HISS predicts that LaPdGe2Si (I4mm) has a min. optical phonon freq. at Γ (imag. as negative) of 100.4 1/cm.
r2SCAN+rVV10+SOC predicts that CaZnBr2 (R-3m) has a harmonic average of the effective mass of holes over crystal directions of 1.399 m0.
HSE12+SOC gives LaRuCoAs2 (I-4m2) (at the lattice parameters of SrRuCoAs2) a calculated band gap of 0.00 eV.
rVV10 gives ZrSe2I2 (C2/m) ((001) biaxial strain, ε∥ = +2%, ε⊥ = 0) a min. optical phonon freq. at Γ (imag. as negative) of 39.85 1/cm.
PET-OMat-S (machine-learned potential) gives RuSbS (P21/c) an atomic volume of 18.7 A^3/atom.
MGGAC gives Au3CuAg2 (C2/m) (+3% uniaxial strain along [010], other dimensions held) a D(E) averaged from about 0.2 eV below to about 0.2 eV above EF of 0.270 states/eV per atom.
OFR2 gives GaAlIn2SbAs3 (Pmm2) (remark: doubtful) a harmonic average of the effective mass of holes over crystal directions of 0.084 m0.
PET-MAD-S 1.6+D3(BJ) (machine-learned potential) gives LaH2I (R-3m) an atomic volume of 20.7 A^3/atom.